First-principles data

Q: What does HISS give for a neutral native N interstitial (Nᵢ) in NbMoN₂ (Pmma) (32-atom cell)?
A: The density of states N(E) averaged over approximately EF ± 0.4 eV is 0.271 states/eV per atom.

Task: estimate the rev-vdW-DF2 result for SrSi2 (R-3m).
Answer: density of states N(E) averaged over approximately EF ± 0.4 eV 0.159 states/eV per atom

Task: estimate the PBEsol result for CrTiWN3 (P3m1).
Answer: density of states N(E) averaged over approximately EF ± 0.4 eV 0.508 states/eV per atom

Task: estimate the r²SCAN+SOC result for Mo-site Sb (Sb_Mo) in MoN (P3m1) (1 in 18).
Answer: density of states N(E) averaged over approximately EF ± 0.4 eV 0.525 states/eV per atom

Task: estimate the HSE06 result for Ni-site Ag (Ag_Ni) (next to 3 Al, 1 Cu, 3 Ni and 4 Ti) in Ti₂Ni₃CuAl₂ (P3m1) (1 in 12).
Answer: density of states N(E) averaged over approximately EF ± 0.4 eV 0.364 states/eV per atom

Q: What does PBEsol give for stannite Cu₂MnSnSe₄ (I-42m)?
A: The density of states N(E) averaged over approximately EF ± 0.4 eV is 0.242 states/eV per atom, the spin polarization ratio near the Fermi energy is 12.61 % and the largest atomic spin magnetic moment is 3.994 Bohr magnetons.

Q: What does PBEsol give for Cd substituting for Si in C54 TiSi2 (Fddd) (6.25% Cd)?
A: The density of states N(E) averaged over approximately EF ± 0.4 eV is 0.450 states/eV per atom.

Q: What does LDA give for La5Ge2Te (Fmmm)?
A: The density of states N(E) averaged over approximately EF ± 0.4 eV is 1.110 states/eV per atom.

Task: estimate the PBEsol result for a neutral Fe vacancy defect (Vac_Fe) in Fe₂Co (I4/mmm) (27-atom cell).
Answer: density of states N(E) averaged over approximately EF ± 0.4 eV 0.707 states/eV per atom, spin polarization ratio near the Fermi energy -23.53 % and largest atomic spin magnetic moment 2.681 Bohr magnetons

Task: estimate the MS0 result for SrAuZnSi2 (I-4m2).
Answer: density of states N(E) averaged over approximately EF ± 0.4 eV 0.218 states/eV per atom

Q: What does PBEsol give for Hf4SiC2 (P21/m)?
A: The density of states N(E) averaged over approximately EF ± 0.4 eV is 0.405 states/eV per atom.

Task: estimate the r²SCAN result for Ni4AuGa3 (P4/mmm).
Answer: density of states N(E) averaged over approximately EF ± 0.4 eV 0.480 states/eV per atom

Task: estimate the LDA result for a neutral B interstitial in Cu8Sb (I4/mmm) (27-atom cell).
Answer: density of states N(E) averaged over approximately EF ± 0.4 eV 0.296 states/eV per atom

Q: What does r²SCAN give for MoCo (Pmma)?
A: The density of states N(E) averaged over approximately EF ± 0.4 eV is 0.932 states/eV per atom.

Task: estimate the PBEsol result for Re substituting for Mn (next to 6 Mn and 6 Ni) in Mn2Fe2Ni3 (R3m) (25% Re) (remark: doubtful).
Answer: density of states N(E) averaged over approximately EF ± 0.4 eV 1.374 states/eV per atom, spin polarization ratio near the Fermi energy -7.04 %, net spin magnetization integrated over the cell 7.686 Bohr magnetons and largest atomic spin magnetic moment 2.336 Bohr magnetons

Q: What does r²SCAN give for Fe-site Sb (Sb_Fe) in FeIr₃ (Pm-3m) (1 in 8)?
A: The density of states N(E) averaged over approximately EF ± 0.4 eV is 0.858 states/eV per atom, the spin polarization ratio near the Fermi energy is 21.62 %, the net spin magnetization integrated over the cell is 26.03 Bohr magnetons and the largest atomic spin magnetic moment is 3.299 Bohr magnetons.

Task: estimate the HISS result for Ru-site Ni (Ni_Ru) in MgRuFeP₂ (I-4m2) (1 in 5).
Answer: density of states N(E) averaged over approximately EF ± 0.4 eV 0.243 states/eV per atom

Q: What does r²SCAN give for a neutral Mn vacancy defect (Vac_Mn) in MnFe₂Ni (P3m1) (36-atom cell) (remark: doubtful: the cells may differ in a second way, such as a distortion that only some of them made, so their differences needn't come from the stated change)?
A: The density of states N(E) averaged over approximately EF ± 0.4 eV is 0.898 states/eV per atom and the spin polarization ratio near the Fermi energy is -64.86 %.

Task: estimate the HSE06 result for Ga-site Ge (Ge_Ga) in ScPtGa (P31m) (1 in 9).
Answer: density of states N(E) averaged over approximately EF ± 0.4 eV 0.427 states/eV per atom

Task: estimate the HSE06 result for Ir-site Au (Au_Ir) (next to 4 Ir, 6 Ta and 2 W) in Ta₃WIr₄ (Pmmm) (1 in 16).
Answer: density of states N(E) averaged over approximately EF ± 0.4 eV 0.458 states/eV per atom

Q: What does r²SCAN+rVV10 give for In-site Hg (Hg_In) in InFeF₃ (Pm-3m) (1 in 8) (remark: doubtful: the cells may be in different spin or electronic states, so their differences needn't come from the stated change)?
A: The density of states N(E) averaged over approximately EF ± 0.4 eV is 0.483 states/eV per atom.

Q: What does r²SCAN+rVV10 give for Mg₃IrZn₈ (P3m1)?
A: The density of states N(E) averaged over approximately EF ± 0.4 eV is 0.255 states/eV per atom.

Q: What does HSE06 give for a neutral Sn-on-Co antisite defect (Sn_Co) (10-fold site) in HfCoSn (P-62c) (36-atom cell)?
A: The density of states N(E) averaged over approximately EF ± 0.4 eV is 0.238 states/eV per atom.

Task: estimate the WC result for Sc₂InAlC (P4/mmm).
Answer: density of states N(E) averaged over approximately EF ± 0.4 eV 0.277 states/eV per atom

Q: What does optB88-vdW give for Br substituting for S in HfTaSSe3 (P3m1) (1 in 4) (remark: doubtful: the average over energy may be far from the value at the Fermi level itself, and can even change the other way)?
A: The density of states N(E) averaged over approximately EF ± 0.4 eV is 0.319 states/eV per atom.

Task: estimate the HSEsol result for Ta4GaC3 (P63/mmc).
Answer: density of states N(E) averaged over approximately EF ± 0.4 eV 0.254 states/eV per atom

Q: What does r²SCAN+rVV10 give for Cu substituting for Ni (site 2 of 7) in PdNi7Ge4 (Pm) (1 in 14)?
A: The density of states N(E) averaged over approximately EF ± 0.4 eV is 0.427 states/eV per atom.

Q: What does rev-vdW-DF2 give for a neutral Ar interstitial defect (Arᵢ) in Rh₂Cd₅ (Pbam) (28-atom cell)?
A: The density of states N(E) averaged over approximately EF ± 0.4 eV is 0.383 states/eV per atom.

Task: estimate the PBEsol result for Al-site Sn (Sn_Al) in LaNiAl (P2₁/c) (1 in 8).
Answer: density of states N(E) averaged over approximately EF ± 0.4 eV 0.634 states/eV per atom

Q: What does PBEsol give for La₃Pt₄Zn₂Cd₂ (Imm2)?
A: The density of states N(E) averaged over approximately EF ± 0.4 eV is 0.527 states/eV per atom and the formation energy referenced to the Immm phases of La₃Pt₄Zn₄ and La₃Pt₄Cd₄ is 12.82 meV/atom.

Task: estimate the r²SCAN result for Ta₇VC₈ (P-1).
Answer: density of states N(E) averaged over approximately EF ± 0.4 eV 0.340 states/eV per atom

Q: What does HSE06 give for Ni₃Ag₆InSb (Cm)?
A: The density of states N(E) averaged over approximately EF ± 0.4 eV is 0.315 states/eV per atom.